Calculated properties

a regular As-As bond with added 2 H near the interface of Al2O3 on As-terminated In0.5Ga0.5As(001), 1.2 Å into the In0.5Ga0.5As from interface 1, the upper As-terminated (001) face of In0.5Ga0.5As against Al2O3 by TASK (remark: one site in one model; one charge is only metastable; the same calculation in HSE06 missed its lab check) => (+1/0) charge transition level above the VBM of In0.5Ga0.5As -0.15 eV